Calculated properties

| Compound | Space group | Functional | Result |
|---|---|---|---|
| intermetallic Zr2RhCu | Fm-3m | r²SCAN | cell volume per atom 17.5 A^3/atom |
| neodymium uranium oxide Nd2UO6 | Immm | r²SCAN | ε_s 23.7 |